DFT results

formula  space group  system  functional  remark  result
clean Cu(111)  -  NH3 adsorbed on a full inhibitor layer of aniline (bound by aniline → C6H6N* + ½ H2; 5.4 per nm²), 1.48 nm² of surface per supercell  RPBE//r2SCAN+rVV10  r2SCAN+rVV10 missed its lab check on layers' densities and losses; the reference surface relaxed to a lower form  adsorption energy for molecular (undissociated) adsorption, negative if favourable 0.88 eV
low-density non-crystalline InGaZnO4 (mass density 5.24 g/cm³)  -  O atom (bonded to 2 In and 1 Zn; to 3 In and 1 Zn without the defect; 2.58 Å from the defect) at an O vacancy (charge +2; the missing O was bonded to 2 In and 2 Zn; nearest metals Zn at 2.3 Å, In at 2.5 Å, Zn at 3.1 Å, Ga at 3.3 Å and In at 3.3 Å)  r2SCAN meta-GGA  such values missed their lab check; a learned potential made the glass  ¹⁷O C_Q 4.65 MHz; EFG asymmetry parameter η 0.49
F-exchanged Si(111):H (one H per top Si atom) with 7.8 H per nm² converted to F  -  periodic surface cell, 1.15 nm² in area  r2SCAN+rVV10  this method missed its lab check on level shifts  surface-modification-induced change in vacuum level relative to the electrostatic potential at the slab center 1.90 eV
Ti in place of one W atom in the top plane of the W(100) surface  -  -  RPBE on rescaled rev-vdW-DF2 geometries  the same calculation in rev-vdW-DF2 missed its lab check on pure metals  Ti-for-W substitution energy vs. solid titanium and tungsten -1.30 eV; segregation energy E_seg with respect to the same type of site at a depth of 4.6 Å (negative if this site is favoured) -0.88 eV
β-Si3N4  P63/m  C on Si's site, charge 0  r2SCAN meta-GGA  -  Bader charge of one N atom 3.4 Å from the defect center -2.31 e; Bader charge of one N atom 4.3 Å from the defect center -2.30 e
reaction AlH2(acac)* → AlH(acac)* + H* on Ir(111)  -  acac: acetylacetonate  r2SCAN+rVV10//rev-vdW-DF2  the same calculation in rev-vdW-DF2 missed its lab check  transition-state level on the energy profile, with the gas-phase reactant as zero -4.36 eV
Mo(110) with a (2×1) array of threefold-coordinated O adatoms at a coverage of 0.5 ML  -  reaction SiMe3(NMe2) → C5H14NSi* + H* (by C-H scission, on the surface's metal atoms; SiMe3(NMe2) = (dimethylamino)trimethylsilane), 1.12 nm² of surface per supercell  rev-vdW-DF2//r2SCAN+rVV10  r2SCAN+rVV10 missed its lab check on barriers  barrier height measured from the adsorbed state 0.33 eV; transition-state energy referenced to the reactants at infinite separation -0.40 eV
Al3V  I4/mmm  0.2 at.% excess V, D022 structure  RPBE + transition-state theory with r2SCAN vibrations  the same calculation in r2SCAN missed its lab check on diffusion in compounds; uses lower magnetic states in which it wasn't relaxed; a lower path may exist  diffusion activation energy Q of V in the c direction at 300 °C (net atomic transport, not tracer) 2.31 eV; lg D of V parallel to c at 100 °C, mass-transport diffusivity rather than tracer diffusivity, D in cm² s⁻¹ -34.6; lg D of V parallel to c at 300 °C, mass-transport diffusivity rather than tracer diffusivity, D in cm² s⁻¹ -23.7; lg D of V parallel to c at 400 °C, mass-transport diffusivity rather than tracer diffusivity, D in cm² s⁻¹ -20.7
clean Ge(100)-p(2×2) with buckled dimers  -  reaction SiH2Cl2 → SiH2Cl* + Cl*, 1.28 nm² of surface per supercell  rev-vdW-DF2//r2SCAN+rVV10  r2SCAN+rVV10 missed its lab check on barriers; a lower path may exist  barrier height measured from the adsorbed state 0.32 eV; transition-state energy referenced to the reactants at infinite separation -0.09 eV
the gas-phase reaction cyclo[CH2CHCHCH2CHCHCHCH] → cyclo[CHCHCHCHCHCHCHCH] + H2  -  -  rev-vdW-DF2//PBE0-D3(BJ)  the same calculation in ωB97M-V missed its lab check on main-group barriers  one-step enthalpy of activation, 298 K 245.5 kJ/mol
CC(O)O on Ru(0001)  -  -  optB88-vdW//rev-vdW-DF2  the same calculation in rev-vdW-DF2 missed its lab check  reaction energy to form it from the gases CH4, H2O and H2 2.86 eV
β-SiC  -  Ba dopant on a C site, q = +4  HSE06 hybrid DFT  from a small supercell, whose images affect the defect strongly  separation between the barium atom and each of its 4 nearest silicon atoms 2.70 Å; stretching force constant between barium and each of its 4 nearest silicon atoms 8.3 eV/Å²
orthorhombic Pca2_1 ZrO2 with Gd and Ge on 12.5% and 6.25% of the cation sites and compensating V_O on 3.12% of the O sites  -  cell and ions relaxed to zero stress, single Zr26Gd4Ge2O62 SQS cell  HSE06 hybrid DFT  not checked against measurements; the polar phase is strongly distorted  a-axis length 5.272 Å; b lattice parameter 5.111 Å; unit-cell dimension along the c axis 5.141 Å
gaseous Rh(CO)2(NO)  -  name: dicarbonyl(nitrosyl)rhodium  B2GP-PLYP-D3(BJ)//ωB97X-D3(BJ)  not checked against measurements; spin-contaminated  vertical IE 9.47 eV; EA (vertical) 1.25 eV; adiabatic electron affinity EA_ad 1.54 eV; vertical detachment energy (VDE) of the anion 1.93 eV
amorphous In-Ga-Zn-O (In:Ga:Zn = 1:1:4)  -  O atom (of those within 4 Å) whose 1s level changes most at an O vacancy (charge +2)  LAK on r2SCAN geometries  such values missed their lab check; a learned potential made the glass; some sites include a lasting rearrangement of the glass  mean magnitude of the ¹⁷O quadrupolar coupling constant C_Q over 16 sites 3.08 MHz; unsigned ¹⁷O QCC (C_Q), min. over 16 sites 0.94 MHz; largest absolute ¹⁷O quadrupole coupling constant C_Q among 16 sites 5.48 MHz; 1σ scatter of absolute ¹⁷O C_Q values over 16 sites 1.54 MHz; size of the quadrupole coupling C_Q of ¹⁷O (mean over the 4 sites where it's bonded to 1 In, 1 Ga and 1 Zn) 4.70 MHz; size of the quadrupole coupling C_Q of ¹⁷O (mean over the 3 sites where it's bonded to 4 Zn) 1.24 MHz
Ta  Im-3m  in tension along [211], other stresses relaxed  r2SCAN meta-GGA  -  d(Ta–Ta) (most elongated Ta–Ta bond, tensile strain ε = 10%) 3.094 Å; d(Ta–Ta) (most elongated Ta–Ta bond, tensile strain ε = 12.5%) 3.159 Å; d(Ta–Ta) (most elongated Ta–Ta bond, tensile strain ε = 15%) 3.220 Å; d(Ta–Ta) (most elongated Ta–Ta bond, tensile strain ε = 16.2%) 3.240 Å
AlN(10-10) surface carrying 4.3 adsorbed hydrogen atoms per nm², with no adsorbates beforehand  -  periodic surface cell, 0.93 nm² in area  r2SCAN+rVV10  -  number of back bonds broken in the simulation cell 0.0
α-cristobalite SiO2(101) surface with a single-silanol density of 4.9 nm⁻²  -  reaction O-H* + CoCp2 → O-Co(C5H5)* + CpH (first ligand exchange), slab model with a 1.63 nm² lateral cell  rev-vdW-DF2//r2SCAN+rVV10  r2SCAN+rVV10 missed its lab check on barriers; a higher saddle may lie on the way; a spin crossing wasn't calculated; its electronic state is in doubt  overall barrier height, largest energy difference between any state and a later, higher one, counting desorption 2.10 eV
a-GaZnO (Ga:Zn = 5:1)  -  O atom (neighbours Ga at 1.84 Å (which has 5 O), Ga at 1.85 Å (4 O), Ga at 1.94 Å (5 O), Ga at 2.30 Å (5 O)), quenched sample no. 2, free of defects  r2SCAN ΔSCF  not checked against measurements; a learned potential made the glass  core-electron binding energy shift ΔCEBE of O 1s from the O mean in the defect-free film -0.04 eV
AlMe2Cl adsorbed on hydroxylated anatase TiO2(001), with 4.7 terminal OH per nm²  -  molecularly adsorbed at 0.78 per nm²  HSE06-D3//r2SCAN+rVV10  not checked against measurements; the real surface's reconstruction is left out; at best metastable, as a reacted form is lower in r2SCAN+rVV10  adsorption energy referenced to ½ [Me2AlCl]2 -1.08 eV
gas-phase dissociation MoCp(NH2)2 → Mo(NH2)2 + Cp  -  -  PBE0-D3(BJ)//ωB97X-D3(BJ)  not checked against measurements; a ground state's spin is unsure  bond dissociation energy D_0 3.33 eV
atomic C (isolated, charge 0)  -  lowest unrestricted SCF solution found  scalar-relativistic r2SCAN  -  net number of unpaired spins 2; highest occupied orbital energy -6.57 eV
Sn occupying Ni sites at a symmetric tilt boundary in CsCl-type NiAl (Σ = 5, boundary plane (310), tilt axis [001])  -  3.86 at/nm² of solute  PBEsol + Landauer transport  the same calculation in r2SCAN missed its lab check on pure metals' clean boundaries; the solute changed the boundary's structure; may not be converged  RA_doped − RA_clean 0.313 fΩ m²; AR 0.869 fΩ m²; average reflection probability R 46.6 %; Landauer G/A 0.5368 ×10¹⁵ S/m²
amorphous Al2O3 surface with an OH density of 7.2 nm⁻²  -  reaction O-H* + Ru(C6H6)(chd) → O-Ru(chd)(C6H6·H)* (Ru(C6H6)(chd) = (benzene)(1,3-cyclohexadiene)ruthenium), 1.11 nm² of surface per supercell  r2SCAN+rVV10  not checked against measurements; one patch of a glass that a learned potential made; the slab has a lower form  ΔEr for forming the adsorbed products from the non-interacting reactants, with the surface annealed -0.21 eV
AlPtCa  Pnma  r2SCAN-optimized geometry with lattice parameters b < a < c  r2SCAN+SOC  -  specific Sharvin conductance, (111) plane 0.481 ×10¹⁵ S/m²
an O vacancy in a stack of amorphous SiO2 between Mo(110) electrodes with 1.8 more O per nm²  -  3.6 Å from the electrode's outer plane at interface 1, in the amorphous SiO2, at a site bonded to 2 Si, 8.9×10¹³ per cm²  HSE06 hybrid DFT  one site in one model; includes a wider rearrangement of the stack; only its sign was checked against measurements  shift of the metal/oxide barrier for electrons (positive toward higher effective work function) -0.01 eV
C-doped GaAs (F-43m, 3.4×10²⁰ cm⁻³, 1.56% of As sites substituted)  -  ordered neutral dopants, r2SCAN lattice parameters of the pristine host, site symmetry -43m  r2SCAN meta-GGA  not checked against measurements  average C nearest-neighbor distance 2.054 Å; deviation of the carbon position from the ideal site 0.00 Å; ⟨dNN⟩ of the replaced atom in the pure host 2.454 Å
CdF2(111)  -  reaction Cd* + 2 F* + Hhfac(g) → Cd vacancy + CdF(hfac)(g) + HF(g) at a top Cd atom (originally bonded to 7 F), periodic surface cell, 1.50 nm² in area  ωB97M-V//r2SCAN+rVV10  r2SCAN+rVV10 missed its lab check on which materials etch  energy change of the overall reaction per etched atom 4.22 eV
gaseous Nb(NtBu)(OH)  -  name: (tert-butylimido)(hydroxo)niobium  ωB97M-V without VV10//ωB97X-D3(BJ)  a ground state's spin is unsure  total dipole moment 0.52 D
reaction of Sc(CH3CH(CH2)CH3)Cl2* with H* to form ScCl2* and CH3CH(CH3)CH3* on Al/Sc-terminated Al3Sc(111)  -  -  optB88-vdW//rev-vdW-DF2  the same calculation in rev-vdW-DF2 missed its lab check; the saddle is only one stage's, and another may be higher; DFT didn't follow the whole path  activation energy relative to the separately adsorbed reactants 0.79 eV
silver–tantalum neutral-atom pair in isolation  -  lowest electronic state found, unrestricted calculation  scalar-relativistic r2SCAN  -  net unpaired electron count at an internuclear distance of 1.5 Å 4; net unpaired electron count at an internuclear distance of 1.6 Å 4; net unpaired electron count at an internuclear distance of 1.8 Å 4; net unpaired electron count at an internuclear distance of 2 Å 4; net unpaired electron count at an internuclear distance of 2.2 Å 4; net unpaired electron count at an internuclear distance of 2.4 Å 4
tungstenite (WS2)  P63/mmc  W monovacancy, 2H polytype, at the measured lattice, charge 0, atom: S with 2 W at 2.34 to 2.39 Å, 2.4 Å from the defect  r2SCAN ΔSCF  such values missed their lab check, which had only other elements; less sure, as charge may have moved towards the hole  S 2p core-electron binding energy shift (ΔCEBE) relative to the pristine lattice -1.14 eV; screening contribution to the S 2p binding-energy shift with respect to the pristine crystal -0.39 eV